compound	space group	case	method	remark	substitution energy [eV]
C2 Hf4 N3 Nb1	Cm	hydrogen-on-carbon substitution (site 1 of 2), substitution level 1/6	DFT (PBEsol)	-	1.23
mercury(II) sulfide	P42/mnm	gold-on-mercury substitution, substitution level 1/16	SOGGA11	-	1.74
Ga3 In5 Se4 Te4	P3m1	arsenic-on-selenium substitution (site 2 of 4), substitution level 1/12	BLYP+D3(BJ)	doubtful: it includes the strain energy of another functional's geometry	1.10
Al2 Ba1 S2 Se2	Cccm	phosphorus-on-sulfur substitution, substitution level 1/8	r2SCAN meta-GGA	-	3.01
TaCo2Al	Fm-3m	Sb substituting for Co, 1 in 16	AM05	doubtful: it includes the strain energy of another functional's geometry	3.66
Ag1 Pt6 W1	P4/mmm	lithium-on-silver substitution, substitution level 1/4	r2SCAN+SOC	-	-1.52
Cu1 La2 Pt4 Si3	C222	zinc-on-platinum substitution (site 1 of 3), substitution level 1/12	SevenNet-l3i5 (machine-learned potential)	doubtful	1.21
As4 B1 Ga3	P1	silicon-on-boron substitution, substitution level 1/4	r2SCAN+D4	doubtful: it includes the strain energy of another functional's geometry	-0.13
Al3 Cu1 Y2	P3m1	silver-on-copper substitution, substitution level 1/4	DFT (PBEsol)	-	-0.11
fluorite-type PtSn2	-	niobium-on-platinum substitution, substitution level 1/8	DFT (PBEsol)	doubtful	2.41
stannite copper cadmium germanium selenide	I-42m	silver-on-cadmium substitution, substitution level 1/5	WC	doubtful: it includes the strain energy of another functional's geometry	0.89
N2 P1 Sb1 Ti4	P-6m2	oxygen-on-phosphorus substitution, substitution level 1/4	HSE06 hybrid DFT	doubtful: it includes the strain energy of another functional's geometry	-1.48
Ga2 Mg1 Ti1	P4/mmm	cadmium-on-magnesium substitution, substitution level 1/8	optB88-vdW	doubtful: it includes the strain energy of another functional's geometry	0.40
SrGaSi	P-6m2	Al substituting for Ga, 1 in 8	DFT (PBEsol)	-	0.29
Cu1 Ni1 Zr4	I422	hafnium-on-zirconium substitution, substitution level 1/16	DFT (PBEsol)	-	0.03
Bi1 In1 Mn2 O6	R3	magnesium-on-manganese substitution (site 1 of 2), substitution level 1/8	DFT-LDA	doubtful: it includes the strain energy of another functional's geometry	-2.10